Relaxed structures from a DFT study of Fe on Si's site near the interface of pseudomorphic Si0.75Ge0.25 on Si(001)

They can include metastable forms and reference structures, such as a clean host or a free molecule. Learned potentials proposed many of the starting structures, and made any amorphous part.

A periodic cell (FeGe30Si209, charge -1, net moment 5 μB), relaxed in HSE06:
240
Lattice="12.174 0 0 0 12.174 0 0 0 32.9198" pbc="T T T"
Si 7.914 0.599 0.683
Si 11.564 1.856 0.689
Si 3.038 3.032 0.708
Si 6.679 4.289 0.686
Ge 10.343 5.475 0.711
Si 1.83 6.684 0.706
Si 5.468 7.927 0.704
Ge 9.12 9.135 0.711
Ge 0.63 10.308 0.688
Si 4.27 11.565 0.711
Ge 0.013 0.026 2.085
Si 3.661 1.215 2.076
Ge 7.31 2.444 2.08
Si 10.971 3.633 2.103
Si 2.406 4.85 2.058
Si 6.106 6.11 2.052
Si 9.75 7.309 2.118
Si 1.231 8.478 2.107
Si 4.855 9.739 2.084
Si 8.469 10.98 2.085
Ge 4.248 5.497 3.438
Si 7.91 6.712 3.435
Si 1.868 0.61 3.463
Si 5.469 1.797 3.46
Si 9.165 3.032 3.474
Si 0.604 4.276 3.458
Si 11.581 7.891 3.473
Si 3.04 9.136 3.465
Si 6.667 10.355 3.457
Ge 10.305 11.569 3.495
Si 6.088 0.004 4.838
Si 3.61 7.32 4.842
Si 7.29 8.518 4.785
Si 10.972 9.706 4.824
Si 2.467 10.975 4.822
Si 9.721 1.248 4.891
Ge 1.214 2.433 4.867
Ge 4.869 3.626 4.88
Ge 8.532 4.88 4.853
Si 0.006 6.077 4.856
Si 7.888 0.647 6.218
Si 1.822 6.682 6.227
Ge 5.479 7.885 6.207
Ge 9.13 9.082 6.197
Ge 0.619 10.363 6.218
Si 4.261 11.618 6.199
Si 11.537 1.823 6.267
Si 3.03 3.05 6.289
Si 6.708 4.253 6.267
Si 10.384 5.465 6.251
Si 12.171 0.022 7.638
Si 3.657 1.224 7.622
Si 7.304 2.439 7.622
Si 10.965 3.648 7.633
Si 2.429 4.878 7.628
Si 6.078 6.052 7.63
Si 9.714 7.25 7.612
Si 1.208 8.498 7.585
Ge 4.879 9.789 7.603
Ge 8.543 10.984 7.609
Si 1.829 0.62 8.981
Si 5.475 1.858 8.985
Si 9.136 3.026 8.987
Si 0.612 4.266 9.003
Si 4.261 5.444 8.994
Si 7.904 6.648 8.976
Ge 11.543 7.919 8.994
Ge 3.007 9.137 9.009
Si 6.715 10.366 8.996
Si 10.377 11.576 9.028
Si 1.251 2.439 10.346
Si 8.495 4.833 10.342
Ge 6.114 0.029 10.384
Si 9.73 1.213 10.372
Si 4.865 3.645 10.389
Si 0.017 6.085 10.375
Ge 3.661 7.264 10.422
Ge 7.315 8.515 10.368
Si 10.954 9.763 10.417
Si 2.378 10.987 10.379
Ge 11.59 1.8 11.75
Si 3.026 3.052 11.747
Si 6.702 4.262 11.74
Ge 10.318 5.508 11.737
Si 7.949 0.632 11.796
Si 1.794 6.663 11.786
Si 5.518 7.864 11.795
Si 9.138 9.159 11.783
Si 0.612 10.338 11.777
Ge 4.219 11.576 11.778
Si 7.304 2.457 13.129
Si 2.43 4.855 13.116
Si 6.121 6.055 13.133
Si 1.259 8.521 13.129
Si 3.606 1.252 13.152
Ge 10.941 3.658 13.19
Si 9.709 7.341 13.152
Ge 4.88 9.698 13.191
Si 8.528 10.97 13.157
Si 0.011 12.134 13.167
Si 1.823 0.588 14.524
Ge 5.467 1.832 14.545
Si 9.072 3.071 14.541
Si 0.65 4.265 14.506
Fe 4.26 5.483 14.525
Si 7.909 6.696 14.515
Ge 11.57 7.95 14.512
Si 10.353 11.556 14.521
Si 3.024 9.105 14.577
Si 6.735 10.345 14.557
Ge 9.714 1.222 15.913
Ge 1.236 2.437 15.92
Si 8.502 4.889 15.912
Ge 0.031 6.074 15.931
Si 3.652 7.311 15.944
Si 7.309 8.507 15.905
Si 10.946 9.772 15.927
Si 2.428 10.954 15.898
Si 6.085 12.142 15.921
Si 4.877 3.673 15.956
Si 7.875 0.594 17.308
Si 11.56 1.833 17.312
Si 3.087 3.043 17.316
Si 6.699 4.259 17.294
Si 10.326 5.465 17.288
Si 1.863 6.72 17.324
Si 5.475 7.931 17.279
Si 9.124 9.126 17.276
Si 0.608 10.36 17.279
Si 4.25 11.554 17.275
Si 6.086 6.097 18.638
Si 9.737 7.303 18.643
Si -0.001 0 18.655
Si 3.653 1.203 18.657
Si 7.31 2.44 18.659
Si 10.949 3.656 18.662
Si 2.446 4.871 18.659
Si 1.207 8.535 18.659
Si 4.875 9.745 18.652
Si 8.513 10.945 18.653
Si 1.826 0.602 20.017
Si 5.48 1.825 20.012
Si 9.132 3.035 20.024
Si 0.612 4.266 20.009
Si 4.269 5.483 20.012
Si 7.908 6.7 20.004
Si 11.557 7.918 20.012
Si 3.043 9.136 20.009
Si 6.691 10.353 20.021
Si 10.343 11.56 20.009
Si 6.092 0.006 21.378
Si 9.743 1.21 21.378
Si 1.217 2.436 21.368
Si 4.872 3.654 21.37
Si 8.519 4.873 21.368
Si -0.001 6.09 21.369
Si 3.651 7.308 21.369
Si 7.301 8.522 21.373
Si 10.948 9.739 21.375
Si 2.434 10.954 21.378
Si 7.916 0.609 22.738
Si 11.569 1.823 22.732
Si 3.043 3.046 22.727
Si 6.697 4.261 22.731
Si 10.347 5.479 22.727
Si 1.825 6.698 22.728
Si 5.476 7.914 22.731
Si 9.124 9.132 22.736
Si 0.605 10.345 22.732
Si 4.262 11.569 22.732
Si 3.651 1.221 24.089
Si 7.307 2.437 24.093
Si 10.956 3.652 24.089
Si 2.433 4.871 24.087
Si 6.086 6.087 24.09
Si 9.738 7.303 24.09
Si 1.214 8.521 24.092
Si 4.87 9.741 24.09
Si 8.52 10.957 24.098
Si 0.001 12.173 24.093
Si 5.478 1.827 25.448
Si 0.608 4.263 25.448
Si 4.259 5.478 25.447
Si 7.913 6.694 25.45
Si 3.042 9.133 25.448
Si 1.827 0.611 25.451
Si 9.132 3.043 25.452
Si 11.563 7.912 25.452
Si 6.693 10.347 25.453
Si 10.348 11.566 25.454
Si 6.083 0.001 26.81
Si 9.739 1.219 26.815
Si 1.217 2.438 26.81
Si 4.869 3.652 26.807
Si 8.519 4.867 26.811
Si 12.172 6.086 26.812
Si 3.651 7.305 26.804
Si 7.306 8.52 26.809
Si 10.957 9.739 26.812
Si 2.436 10.959 26.808
Si 7.909 0.609 28.169
Si 11.567 1.83 28.173
Si 3.045 3.046 28.168
Si 6.692 4.258 28.17
Si 10.345 5.474 28.17
Si 1.827 6.699 28.166
Si 5.478 7.909 28.163
Si 9.13 9.132 28.171
Si 0.611 10.349 28.168
Si 4.258 11.567 28.172
Si 0.005 0.002 29.527
Si 3.652 1.222 29.532
Si 7.298 2.431 29.532
Si 10.956 3.654 29.538
Si 2.437 4.874 29.526
Si 6.078 6.084 29.526
Si 9.733 7.301 29.525
Si 1.222 8.525 29.527
Si 4.873 9.735 29.52
Si 8.521 10.96 29.531
Si 1.828 0.61 30.892
Si 5.473 1.827 30.9
Si 9.123 3.039 30.89
Si 0.617 4.266 30.889
Si 4.256 5.48 30.896
Si 7.901 6.696 30.881
Si 11.564 7.908 30.875
Si 3.055 9.125 30.886
Si 6.691 10.349 30.886
Si 10.352 11.574 30.883
Si 8.493 4.866 32.234
Si 0.02 6.099 32.242
Si 7.274 8.515 32.239
Si 10.953 9.735 32.217
Si 2.475 10.961 32.236
Si 9.743 1.219 32.257
Si 1.22 2.438 32.252
Si 4.856 3.654 32.261
Si 3.65 7.304 32.264
Si 6.086 12.171 32.255

A periodic cell (FeGe30Si209, charge -1, net moment 3 μB), relaxed in HSE06:
240
Lattice="12.174 0 0 0 12.174 0 0 0 32.9198" pbc="T T T"
Si 7.914 0.598 0.682
Si 11.563 1.855 0.688
Si 3.037 3.031 0.707
Si 6.678 4.288 0.686
Ge 10.342 5.473 0.712
Si 1.829 6.683 0.706
Si 5.468 7.925 0.702
Ge 9.12 9.133 0.71
Ge 0.629 10.306 0.686
Si 4.269 11.565 0.708
Ge 0.013 0.025 2.082
Si 3.662 1.214 2.073
Ge 7.31 2.443 2.079
Si 10.969 3.631 2.104
Si 2.405 4.849 2.058
Si 6.104 6.109 2.051
Si 9.749 7.308 2.118
Si 1.229 8.476 2.105
Si 4.852 9.738 2.08
Si 8.468 10.978 2.082
Ge 4.247 5.495 3.438
Si 7.908 6.71 3.433
Si 1.868 0.608 3.459
Si 5.469 1.795 3.458
Si 9.164 3.027 3.474
Si 0.603 4.274 3.458
Si 11.58 7.891 3.473
Si 3.038 9.134 3.462
Si 6.663 10.354 3.452
Ge 10.304 11.567 3.491
Si 6.087 0.001 4.834
Si 3.608 7.319 4.84
Si 7.285 8.518 4.779
Si 10.971 9.707 4.822
Si 2.466 10.973 4.818
Si 9.719 1.241 4.891
Ge 1.215 2.429 4.862
Ge 4.869 3.623 4.877
Ge 8.531 4.876 4.851
Si 0.004 6.077 4.854
Si 7.885 0.638 6.219
Si 10.382 5.463 6.248
Si 1.82 6.682 6.225
Ge 5.477 7.883 6.205
Ge 9.123 9.085 6.189
Ge 0.619 10.365 6.216
Si 4.26 11.615 6.194
Si 11.54 1.815 6.26
Si 3.029 3.046 6.286
Si 6.708 4.248 6.265
Si 12.173 0.021 7.642
Si 3.655 1.218 7.617
Si 7.304 2.432 7.619
Si 10.97 3.64 7.62
Si 2.428 4.876 7.622
Si 6.077 6.048 7.625
Si 9.704 7.253 7.599
Si 1.206 8.5 7.582
Ge 4.879 9.789 7.598
Ge 8.537 10.976 7.617
Si 1.831 0.625 8.987
Si 5.475 1.845 8.979
Si 9.146 3.014 8.973
Si 0.61 4.265 8.995
Si 4.259 5.441 8.989
Si 7.902 6.644 8.97
Ge 11.528 7.929 8.977
Ge 3.005 9.146 9.004
Si 6.708 10.351 9.006
Si 10.376 11.573 9.03
Si 8.514 4.823 10.316
Si 12.165 6.091 10.345
Ge 6.112 0.021 10.389
Si 9.736 1.212 10.374
Si 1.26 2.451 10.351
Si 4.869 3.635 10.375
Ge 3.652 7.267 10.407
Ge 7.299 8.492 10.383
Si 10.946 9.759 10.419
Si 2.377 10.99 10.384
Si 6.731 4.23 11.697
Ge 10.316 5.507 11.731
Si 1.756 6.689 11.738
Si 7.955 0.622 11.795
Ge 11.598 1.808 11.751
Si 3.037 3.08 11.754
Si 5.496 7.822 11.815
Si 9.127 9.148 11.786
Si 0.604 10.343 11.778
Ge 4.218 11.574 11.792
Si 7.327 2.453 13.123
Si 2.454 4.938 13.077
Si 6.1 5.962 13.115
Si 1.238 8.52 13.123
Si 3.616 1.27 13.157
Ge 10.973 3.674 13.191
Si 9.681 7.325 13.153
Ge 4.869 9.675 13.2
Si 8.525 10.961 13.16
Si 0.014 12.14 13.169
Si 1.835 0.584 14.524
Ge 5.478 1.878 14.549
Si 9.095 3.079 14.539
Si 0.697 4.296 14.501
Fe 4.252 5.484 14.528
Si 7.87 6.669 14.516
Ge 11.55 7.942 14.511
Si 10.353 11.555 14.52
Si 3.012 9.061 14.584
Si 6.724 10.349 14.558
Ge 9.727 1.227 15.912
Ge 1.263 2.451 15.912
Si 8.512 4.886 15.922
Ge 0.031 6.079 15.94
Si 7.285 8.496 15.9
Si 10.937 9.768 15.927
Si 2.43 10.936 15.895
Si 6.084 12.162 15.918
Si 4.946 3.744 15.976
Si 3.598 7.25 15.975
Si 7.883 0.595 17.306
Si 11.578 1.846 17.305
Si 3.116 3.08 17.299
Si 6.745 4.25 17.342
Si 10.331 5.467 17.293
Si 5.452 7.906 17.272
Si 9.111 9.118 17.27
Si 0.602 10.363 17.278
Si 4.251 11.557 17.271
Si 1.826 6.737 17.372
Si 0.003 0.01 18.649
Si 3.663 1.221 18.642
Si 9.736 7.305 18.645
Si 4.87 9.737 18.643
Si 8.512 10.941 18.648
Si 7.333 2.423 18.685
Si 10.955 3.658 18.665
Si 2.442 4.876 18.671
Si 6.094 6.098 18.652
Si 1.188 8.557 18.686
Si 1.835 0.614 20.007
Si 5.484 1.824 20.016
Si 9.149 3.032 20.039
Si 0.612 4.265 20.018
Si 4.271 5.486 20.019
Si 7.912 6.705 20.015
Si 11.543 7.926 20.027
Si 3.043 9.144 20.013
Si 6.688 10.349 20.015
Si 10.345 11.563 20.003
Si 6.091 0.002 21.378
Si 9.751 1.206 21.386
Si 1.219 2.435 21.372
Si 4.874 3.654 21.373
Si 8.524 4.873 21.372
Si 12.172 6.094 21.373
Si 3.652 7.313 21.372
Si 7.303 8.527 21.378
Si 10.942 9.748 21.384
Si 2.439 10.966 21.375
Si 7.916 0.608 22.738
Si 11.575 1.82 22.74
Si 3.045 3.047 22.73
Si 6.699 4.262 22.733
Si 10.348 5.481 22.733
Si 1.826 6.702 22.731
Si 5.476 7.917 22.734
Si 9.121 9.14 22.744
Si 0.608 10.352 22.731
Si 4.263 11.571 22.736
Si 3.653 1.223 24.093
Si 7.308 2.437 24.093
Si 10.958 3.652 24.091
Si 2.434 4.873 24.088
Si 6.087 6.089 24.09
Si 9.738 7.307 24.093
Si 1.216 8.526 24.091
Si 4.869 9.743 24.093
Si 8.518 10.962 24.105
Si 0.005 12.172 24.1
Si 0.609 4.264 25.45
Si 4.26 5.48 25.448
Si 3.042 9.135 25.45
Si 1.83 0.612 25.455
Si 5.48 1.828 25.45
Si 9.133 3.043 25.452
Si 7.913 6.696 25.451
Si 11.564 7.916 25.452
Si 6.691 10.35 25.458
Si 10.349 11.568 25.458
Si 6.083 0.003 26.814
Si 9.74 1.221 26.817
Si 1.218 2.44 26.812
Si 4.869 3.654 26.808
Si 8.519 4.868 26.811
Si 12.172 6.089 26.811
Si 3.651 7.306 26.805
Si 7.305 8.521 26.811
Si 10.957 9.74 26.814
Si 2.437 10.96 26.812
Si 7.909 0.61 28.171
Si 11.567 1.832 28.174
Si 3.046 3.047 28.169
Si 6.692 4.258 28.17
Si 10.345 5.475 28.169
Si 1.827 6.699 28.167
Si 5.478 7.91 28.163
Si 9.13 9.132 28.172
Si 0.611 10.35 28.169
Si 4.258 11.568 28.175
Si 0.005 0.003 29.527
Si 3.651 1.223 29.533
Si 7.298 2.432 29.532
Si 10.956 3.655 29.538
Si 2.436 4.874 29.526
Si 6.078 6.084 29.526
Si 9.733 7.301 29.525
Si 1.221 8.525 29.528
Si 4.872 9.735 29.522
Si 8.52 10.96 29.531
Si 1.827 0.611 30.892
Si 5.473 1.828 30.9
Si 9.123 3.04 30.89
Si 0.616 4.266 30.889
Si 4.255 5.48 30.896
Si 7.901 6.696 30.881
Si 11.563 7.907 30.875
Si 3.054 9.125 30.886
Si 6.691 10.348 30.886
Si 10.351 11.574 30.883
Si 8.493 4.866 32.235
Si 0.019 6.098 32.243
Si 7.273 8.514 32.238
Si 10.952 9.735 32.216
Si 2.474 10.96 32.235
Si 9.742 1.219 32.256
Si 1.219 2.439 32.252
Si 4.855 3.654 32.261
Si 3.648 7.304 32.264
Si 6.086 12.17 32.254

A periodic cell (FeGe30Si209, charge -2, net moment 4 μB), relaxed in HSE06:
240
Lattice="12.174 0 0 0 12.174 0 0 0 32.9198" pbc="T T T"
Si 7.914 0.599 0.683
Si 11.564 1.855 0.689
Si 3.038 3.032 0.709
Si 6.678 4.288 0.687
Ge 10.343 5.475 0.711
Si 1.83 6.684 0.707
Si 5.468 7.926 0.704
Ge 9.12 9.135 0.712
Ge 0.63 10.308 0.688
Si 4.27 11.565 0.71
Ge 0.013 0.026 2.086
Si 3.662 1.215 2.076
Ge 7.31 2.444 2.081
Si 10.972 3.634 2.103
Si 2.407 4.85 2.059
Si 6.105 6.11 2.053
Si 9.75 7.308 2.118
Si 1.231 8.477 2.107
Si 4.854 9.739 2.084
Si 8.469 10.98 2.085
Ge 4.249 5.497 3.441
Si 7.909 6.712 3.436
Si 1.869 0.609 3.463
Si 5.468 1.797 3.462
Si 9.166 3.033 3.473
Si 0.605 4.275 3.459
Si 11.581 7.89 3.472
Si 3.04 9.135 3.466
Si 6.665 10.355 3.456
Ge 10.304 11.569 3.496
Si 6.088 0.003 4.838
Si 3.61 7.321 4.845
Si 7.287 8.519 4.785
Si 10.971 9.704 4.823
Si 2.467 10.975 4.823
Si 9.722 1.25 4.89
Ge 1.216 2.432 4.867
Ge 4.87 3.625 4.883
Ge 8.532 4.88 4.855
Si 0.007 6.077 4.857
Si 7.888 0.651 6.217
Si 1.822 6.681 6.23
Ge 5.479 7.886 6.212
Ge 9.127 9.084 6.196
Ge 0.618 10.359 6.218
Si 4.261 11.617 6.201
Si 11.539 1.821 6.266
Si 3.03 3.049 6.293
Si 6.709 4.254 6.271
Si 10.385 5.465 6.251
Si 12.17 0.018 7.637
Si 3.658 1.223 7.625
Si 7.304 2.438 7.626
Si 10.969 3.645 7.63
Si 2.43 4.878 7.632
Si 6.078 6.052 7.634
Si 9.71 7.251 7.609
Si 1.209 8.497 7.589
Ge 4.878 9.791 7.607
Ge 8.544 10.989 7.607
Si 1.827 0.615 8.979
Si 5.474 1.862 8.991
Si 9.141 3.025 8.984
Si 0.611 4.265 9.005
Si 4.261 5.444 9
Si 7.906 6.649 8.979
Ge 11.537 7.92 8.991
Ge 3.008 9.133 9.018
Si 6.719 10.372 8.994
Si 10.378 11.576 9.032
Si 1.253 2.433 10.343
Si 8.497 4.828 10.339
Ge 6.111 0.03 10.388
Si 9.73 1.214 10.376
Si 4.864 3.647 10.399
Si 0.014 6.089 10.372
Ge 3.664 7.261 10.434
Ge 7.314 8.522 10.364
Si 10.956 9.762 10.421
Si 2.38 10.987 10.382
Si 3.013 3.062 11.748
Si 6.707 4.277 11.74
Ge 10.317 5.508 11.738
Si 7.947 0.636 11.801
Ge 11.59 1.804 11.752
Si 1.787 6.647 11.784
Si 5.536 7.852 11.797
Si 9.138 9.156 11.784
Si 0.615 10.335 11.783
Ge 4.22 11.575 11.789
Si 7.291 2.462 13.13
Si 2.446 4.863 13.123
Si 6.103 6.048 13.144
Si 1.271 8.515 13.129
Si 3.607 1.261 13.152
Ge 10.938 3.659 13.199
Si 9.71 7.34 13.159
Ge 4.881 9.686 13.191
Si 8.527 10.968 13.159
Si 0.013 12.136 13.168
Si 1.824 0.596 14.526
Si 9.062 3.072 14.539
Si 0.658 4.273 14.492
Fe 4.258 5.483 14.522
Si 7.902 6.689 14.504
Ge 11.578 7.95 14.509
Si 10.353 11.555 14.521
Ge 5.46 1.843 14.559
Si 3.029 9.097 14.589
Si 6.735 10.338 14.56
Ge 9.713 1.224 15.912
Ge 1.244 2.451 15.92
Si 4.87 3.698 15.946
Si 8.492 4.888 15.914
Ge 0.041 6.074 15.932
Si 3.657 7.293 15.935
Si 7.303 8.494 15.904
Si 10.947 9.77 15.926
Si 2.429 10.956 15.89
Si 6.084 12.14 15.914
Si 7.873 0.593 17.306
Si 11.565 1.837 17.306
Si 3.106 3.038 17.317
Si 6.69 4.242 17.296
Si 10.326 5.465 17.278
Si 1.872 6.735 17.324
Si 5.46 7.934 17.279
Si 9.121 9.123 17.27
Si 0.61 10.361 17.277
Si 4.251 11.553 17.275
Si 2.447 4.872 18.649
Si 6.086 6.095 18.629
Si 9.737 7.301 18.639
Si 8.512 10.944 18.649
Si 0 0.002 18.651
Si 3.648 1.2 18.66
Si 7.317 2.439 18.664
Si 10.949 3.658 18.658
Si 1.201 8.535 18.663
Si 4.88 9.746 18.654
Si 1.826 0.597 20.019
Si 5.481 1.823 20.01
Si 9.138 3.032 20.026
Si 0.615 4.267 20.003
Si 4.269 5.483 20.007
Si 7.905 6.699 19.998
Si 11.552 7.921 20.014
Si 3.043 9.138 20.006
Si 6.692 10.358 20.023
Si 10.344 11.56 20.005
Si 6.094 0.01 21.381
Si 9.747 1.209 21.38
Si 1.217 2.436 21.364
Si 4.872 3.655 21.366
Si 8.52 4.873 21.364
Si 12.172 6.09 21.365
Si 3.651 7.307 21.364
Si 7.301 8.521 21.369
Si 10.944 9.74 21.377
Si 2.432 10.95 21.38
Si 7.918 0.611 22.739
Si 11.573 1.822 22.733
Si 3.044 3.046 22.724
Si 6.697 4.261 22.727
Si 10.347 5.479 22.725
Si 1.825 6.698 22.725
Si 5.475 7.915 22.728
Si 9.121 9.133 22.736
Si 0.603 10.343 22.734
Si 4.262 11.569 22.732
Si 3.651 1.222 24.088
Si 7.308 2.439 24.092
Si 10.956 3.652 24.087
Si 2.433 4.871 24.085
Si 6.086 6.088 24.087
Si 9.738 7.303 24.089
Si 1.213 8.518 24.092
Si 4.869 9.741 24.089
Si 8.519 10.958 24.099
Si 0.002 12.172 24.095
Si 5.478 1.827 25.447
Si 0.608 4.263 25.447
Si 4.259 5.478 25.445
Si 7.912 6.694 25.448
Si 3.042 9.133 25.446
Si 1.828 0.611 25.451
Si 9.132 3.045 25.451
Si 11.562 7.911 25.452
Si 6.692 10.348 25.454
Si 10.348 11.567 25.454
Si 6.082 0.001 26.81
Si 9.739 1.22 26.814
Si 1.217 2.438 26.809
Si 4.868 3.652 26.805
Si 8.519 4.868 26.811
Si 12.171 6.086 26.812
Si 3.651 7.305 26.803
Si 7.306 8.52 26.808
Si 10.957 9.739 26.811
Si 2.436 10.959 26.808
Si 7.908 0.609 28.169
Si 11.567 1.831 28.172
Si 3.045 3.046 28.168
Si 6.691 4.258 28.169
Si 10.344 5.474 28.17
Si 1.827 6.699 28.166
Si 5.478 7.909 28.162
Si 9.13 9.132 28.17
Si 0.611 10.35 28.167
Si 4.258 11.567 28.172
Si 0.005 0.002 29.526
Si 3.651 1.222 29.532
Si 7.297 2.432 29.532
Si 10.955 3.654 29.538
Si 2.437 4.874 29.526
Si 6.078 6.084 29.526
Si 9.733 7.301 29.525
Si 1.222 8.525 29.527
Si 4.873 9.735 29.52
Si 8.52 10.96 29.53
Si 1.827 0.611 30.892
Si 5.473 1.827 30.9
Si 9.123 3.039 30.89
Si 0.616 4.266 30.889
Si 4.255 5.48 30.896
Si 7.901 6.696 30.881
Si 11.564 7.909 30.874
Si 3.055 9.125 30.886
Si 6.691 10.349 30.885
Si 10.351 11.574 30.883
Si 8.493 4.866 32.234
Si 0.02 6.099 32.242
Si 7.273 8.514 32.239
Si 10.953 9.735 32.217
Si 2.474 10.961 32.236
Si 9.742 1.218 32.257
Si 1.22 2.439 32.252
Si 4.855 3.654 32.261
Si 3.65 7.304 32.264
Si 6.086 12.17 32.255
